Computed values

Rh4Pd5Si4 (space group I4/m) by DFT (r2SCAN) → formation energy -0.61 eV per atom
orthorhombic Li$_3$Cu$_3$Ta$_2$S$_8$ (space group I222) by DFT (r2SCAN) → formation energy -1.02 eV per atom
monoclinic FeNiSi$_2$ (space group Cm) by DFT (r2SCAN) → formation energy -0.32 eV per atom
Na2AgSbI6 (space group R3) by r2SCAN+rVV10 → formation energy -0.76 eV per atom
LaIr2GaSi (space group P4/nmm) by DFT (r2SCAN) → formation energy -1.01 eV per atom
orthorhombic NiSbAs (space group Pmn2$_1$) by DFT (r2SCAN) → formation energy -0.22 eV per atom
monoclinic Nb$_{15}$MoO$_{40}$F (space group C2) by DFT (r2SCAN) → formation energy -2.84 eV per atom
trigonal BiScOsO$_6$ (space group P-31c) by DFT (r2SCAN) → formation energy -1.89 eV per atom
trigonal CaHfBr$_6$ (space group P-31m) by r2SCAN+rVV10 → formation energy -1.80 eV per atom
Nb6NiAs2 (space group P-62m) by DFT (r2SCAN) → formation energy -0.42 eV per atom
rhombohedral NbSe$_2$ (space group R-3m) by r2SCAN+rVV10 → formation energy -0.95 eV per atom
Cs2Dy2US6 (space group C2/m, No. 12) by r2SCAN+rVV10 → formation energy -2.08 eV per atom
KMn(PO4)2 (space group P-1) by r2SCAN+U → formation energy -2.16 eV per atom
tetragonal Ca$_2$Zn$_4$InGe$_3$ (space group P-4m2) by DFT (r2SCAN) → formation energy -0.38 eV per atom
Ti2CuZn3 (space group Pmm2) by DFT (r2SCAN) → formation energy -0.20 eV per atom
Y8CSe3S3 (space group R-3m) by DFT (r2SCAN) → formation energy -1.83 eV per atom
LiBrO4·H2O (space group C2/c) by DFT (r2SCAN) → formation energy -0.59 eV per atom
tetragonal V$_2$MnCoIr$_2$Al$_2$ (space group P-4m2) by DFT (r2SCAN) → formation energy -0.62 eV per atom
tetragonal Co$_2$Ni (space group I4/mmm) by DFT (r2SCAN) → formation energy 0.01 eV per atom
HfNiGe (space group F-43m) by DFT (r2SCAN) → formation energy -0.80 eV per atom
triclinic C$_6$H$_{18}$N$_{16}$O$_6$ (space group P-1) by r2SCAN+rVV10 → formation energy -0.25 eV per atom
trigonal KSrInBr$_6$ (space group P-31c) by r2SCAN+rVV10 → formation energy -1.67 eV per atom
La2CoPdC (space group P4/mmm) by DFT (r2SCAN) → formation energy -0.44 eV per atom
tetragonal ScVPd$_6$ (space group P4/mmm) by DFT (r2SCAN) → formation energy -0.58 eV per atom
AgTeSe3 (space group C2/m) by r2SCAN+rVV10 → formation energy 0.03 eV per atom
orthorhombic Ba$_5$P$_2$O$_2$ (space group Fmmm) by r2SCAN+rVV10 → formation energy -1.94 eV per atom
CrPt12Al3 (space group P4/mmm) by DFT (r2SCAN) → formation energy -0.62 eV per atom
rhombohedral MgZr(SO$_4$)$_3$ (space group R3c) by DFT (r2SCAN) → formation energy -2.10 eV per atom
Rb3DySc2Te6 (space group C2/m) by r2SCAN+rVV10 → formation energy -1.53 eV per atom
BaAg3F6 (space group Cmmm) by DFT (r2SCAN) → formation energy -2.07 eV per atom
tetragonal LiSr$_6$Tl (space group I4/mmm) by DFT (r2SCAN) → formation energy -0.15 eV per atom
rhombohedral In$_{12}$Sn$_6$Bi (space group R-3m) by DFT (r2SCAN) → formation energy 0.07 eV per atom